Calculated properties

Crystal  Case  Functional  Remark  Result
SiH2 adsorbed on Si(100)-(2×1), with one OH and one H on each dimer, and every OH on the same side of the row  coverage 0.85 per nm², intact  HSE06-D3//r2SCAN+rVV10  not checked against measurements; at best metastable, as a reacted form is lower in r2SCAN+rVV10  energy of adsorption, negative when adsorption is favorable -1.60 eV
amorphous InGaZnO$_{4}$ (a-InGaZnO$_{4}$)  Zn atom (bonded to 5 O; 2.68 Å from the defect) at interstitial H (charge -1; as H on metal; nearest metals In at 2.1 Å, In at 2.1 Å, Zn at 2.7 Å, Ga at 2.7 Å and In at 2.7 Å)  HSE06 on r2SCAN geometries  such values missed their lab check; a learned potential made the glass; usually not the lowest form at this charge  electric quadrupole interaction constant C_Q(⁶⁷Zn) -19.2 MHz